crystal; case; method; remark; core-level C 1s binding-energy shift (relative to C bonded to 3 H and C in gaseous NEt3) [eV]
SiO2 (amorphous, 4.1 surface OH per nm²); "C atom (in a molecule with no bond to the surface; bonded to 3 H and C; one of 3 alike) of intact adsorbed NEt3, 0.69 nm⁻² coverage"; HSE06 ΔSCF on r2SCAN+rVV10 geometries; "not checked against measurements; one small patch, and a learned potential made the glass; the surface is metastable, as it has a lower form; at best metastable, as a reacted form is lower"; 0.00